At the r2SCAN level, the (110) surface of zircon-type ScVO4 (I41/amd) (9.6 Å film) shows an electron affinity of 5.2 eV. According to r2SCAN, Ba2TaRuO6 (Cmmm) has a lattice constant a of 8.140 Å, a lattice constant b of 8.142 Å and a lattice constant c of 4.044 Å. At the r2SCAN level, Zn_{Ge} (site 1 of 2) in HfCo4Ge6 (I-42m) (1 out of 18) shows a lattice constant a of 6.146 Å, a lattice constant c of 8.475 Å, a mean distance from the doped site to its 4 nearest neighbours of 2.420 Å and a change in volume per atom of -0.520 %. At the LDA level, neutral V_{S} in Y3AsS2 (Immm) (30 atoms per supercell, pure elements as reference) (remark: doubtful: it includes the strain energy of another functional's geometry) shows a formation energy of 5.1 eV. At the r2SCAN level, MgY2Sc (110) (P4/mmm) (thickness t = 5.0 Å) shows a mean distance to the nearest neighbour of 3.135 Å, a distance between the film's outermost nuclei of 2.507 Å and a shortest distance between two atoms of 3.113 Å. According to MS-B86bl, Au_{Pd} (11-fold site) in BaPd4B (Pnma) (1 out of 16) (remark: doubtful: it includes the strain energy of another functional's geometry) has a substitution energy of 0.0 eV. According to r2SCAN, In substituting for Mo (site 1 of 3) in V3Mo5N8 (P-6m2) (6.67% In) has a lattice constant a of 2.822 Å, a lattice constant c of 22.22 Å, a mean distance from the doped site to its 6 nearest neighbours of 2.269 Å and a change in volume per atom of 1.045 %. According to LDA, neutral V_{Y} (site 3 of 3) in Y5SiSe5 (P-1) (calculated in a cell of 33 atoms) has a density of states within about 0.4 eV of the Fermi level of 0.161 states/eV per atom. At the PBEsol level, ScPd4Au (100) (Cmmm) (thickness t = 4.0 Å) (remark: doubtful) shows a work function of 4.8 eV. According to rVV10, Ge_{P} in PH4I (P4/nmm) (1 out of 8) (remark: doubtful: the moment doesn't fit the electron count, so bands are partly filled on this k-mesh) has a net spin moment of the cell of 0.853 μB and a largest spin moment on one atom of 0.068 μB. At the r2SCAN+rVV10 level, In_{Mn} in Heusler MnCo2Si (Fm-3m) (1 out of 8) shows a substitution energy of 2.7 eV. According to r2SCAN, NaBa3SrTa3O12 (R-3m) has a formation energy of -3.2 eV/atom. According to LDA, neutral V_{Hg} in HgRhF6 (R-3) (calculated in a cell of 32 atoms) has a net spin moment of the cell of 6 μB and a largest spin moment on one atom of 0.938 μB. According to r2SCAN+D4, AgBi2O3F (010) (P2_1/m) (thickness t = 5.3 Å) has an ionization potential of 5.2 eV. According to r2SCAN+SOC, a neutral Sb vacancy in In3SbSe2 (I4/mmm) (30-atom cell, from the pure elements) has a formation energy of 1.0 eV. At the rMS-RPBEl level, N_{C} in Nb4AuSiC2 (P-6m2) (1 out of 8) (remark: doubtful: it includes the strain energy of another functional's geometry) shows a substitution energy of -0.4 eV.